The bound F–vacancy pair, with the vacancy on the W site, in WSi2 [#139] was studied in RPBE on rescaled r²SCAN geometries (remark: not checked against measurements), where its log10 of the vacancies per host atom needed to trap half of the F (100 °C) equals -58.7, its log10 of the vacancies per host atom needed to trap half of the F (400 °C) equals -32.5 and its log10 of the vacancies per host atom needed to trap half of the F (800 °C) equals -20.4.